We ran RPBE//r2SCAN+rVV10 on the etch step (*O)2SiF2 + HCl(g) + NH3(g) → (*O)SiClF2 + *OH + NH3(g) (HCl breaking the Si-O back bond, with NH3 as the proton's relay) on α-quartz SiO2(0001) surface with 9.7 geminal OH groups per nm² (1.44 nm² surface cell) (remark: r2SCAN+rVV10 missed its lab check on barriers; a higher saddle may lie on the way; the saddle covers only a later part of the step; the saddle covers only part of the step) and found that its reverse activation barrier with respect to the adsorbed final state is 0.34 eV.
We ran rev-vdW-DF2//r2SCAN+rVV10 on the reaction Cu(acac)2 → Cu(acac)* + acac* (dissociative adsorption) on bare W(110) surface (1.13 nm² surface cell) (remark: r2SCAN+rVV10 missed its lab check on barriers; a higher saddle may lie on the way; a lower path may exist; crowded by its periodic images; other bonds change too; the saddle covers only a later part of the step; the saddle covers only part of the step) and found that its reverse barrier is 1.41 eV.
We ran RPBE on a Si dangling bond (backed by two Ge and one O) near the interface of HfO2/SiO2 on Si0.75Ge0.25(001) strained to Si (0.4 Å into the Si0.75Ge0.25 from interface 4, the lower (001) face of Si0.75Ge0.25 against SiO2, total charge 0, reaction: Si-H + H2S → Si-SH + H2) (remark: one path at one site in one model; the products have a lower arrangement; not checked against measurements) and found that its reverse barrier is 1.08 eV and its reaction energy, ΔE is 0.35 eV.
When an O vacancy in the near-interface region of SiO2 on polar-face 4H-SiC (5.2 Å into the amorphous SiO2 from interface 1, the Si face, (0001), of 4H-SiC against SiO2, total charge 0, reaction: Si-Si + NH3 → Si-NH2 + H-Si) is calculated with HISS (remark: one path at one site in one model; an end point may not be fully relaxed; not checked against measurements), the reverse barrier is 2.55 eV.
When the reaction Br* + H* → HBr(g) (recombinative desorption) at facing atoms of two dimer rows (Ge-Br and Ge-H) on Ge(001)-(2×1) with all other surface sites capped by H (2.56 nm² surface cell) is calculated with rev-vdW-DF2//r2SCAN+rVV10 (remark: r2SCAN+rVV10 missed its lab check on barriers; a spin crossing wasn't calculated; its electronic state is in doubt), the E_b,rev referenced to the adsorbed products is 0.00 eV and the overall kinetic barrier for reaction and desorption (largest cumulative climb between any state and a later one) is 2.38 eV.
We ran rev-vdW-DF2//r2SCAN+rVV10 on the reaction O-H* + SiMe3(NMe2) → O-SiMe3* + HNMe2 (first ligand exchange) on TiN(111), with a full layer of O in the places of the next N, and H on one O in three (0.93 nm² surface cell) (remark: r2SCAN+rVV10 missed its lab check on barriers; a higher saddle may lie on the way; the saddle covers only a later part of the step; the saddle covers only part of the step) and found that its E_b,rev referenced to the adsorbed products is 1.48 eV.
We ran RPBE//r2SCAN+rVV10 on the reaction HfCp(NMe2)3 → Hf(C5H5)(NMe2)2* + NMe2* (dissociative adsorption) on bare monoclinic HfO2(-111) (1.31 nm² surface cell) (remark: r2SCAN+rVV10 missed its lab check on barriers; a higher saddle may lie on the way; the saddle covers only a later part of the step; the saddle covers only part of the step; the saddle may be that of another motion) and found that its reverse barrier is 0.28 eV.
When the etch step (*N)2(*NH)Si(NH2) + HCl(g) → (*N)2(*NH)SiCl + NH3(g) (HCl replacing NH2) on NH2/NH-terminated a-Si3N4 (4.3 NH2 nm⁻², 4.3 NH nm⁻²) (Si center with Si-N distances of 1.71, 1.71, 1.81 and 1.85 Å before reaction, 1.71 Å bond cleaved, 1.16 nm² simulation cell) is calculated with r2SCAN+rVV10 (remark: this method missed its lab check on barriers; a higher saddle may lie on the way; its edge-sharing tetrahedra may be unusually reactive; one patch of a glass that a learned potential made; one site of one small amorphous model; the saddle covers only a later part of the step; the saddle covers only part of the step; the surface is metastable, as it has a lower form), the reverse activation barrier with respect to the adsorbed final state is 1.25 eV.
We ran HISS on a near-interface Si dangling bond with three O back-bonds at SiO2/Si(001) (3.1 Å into the amorphous SiO2 from interface 1, total charge 0, reaction: Si• + NH3 → Si-NH2 + H) (remark: one path at one site in one model; the bonds that change differ from those named; the products have a lower arrangement; not checked against measurements) and found that its reverse barrier is 0.49 eV.